DFT results

r²SCAN gives Ca3Pt4Ge4 [Immm] a Ca-3d N(E_F) per eV per Ca atom of 0.30, a Pt-5d N(E_F) per eV per Pt atom of 0.29, a Ge-4s N(E_F) per eV per Ge atom of 0.019 and a Ge-4p N(E_F) per eV per Ge atom of 0.52.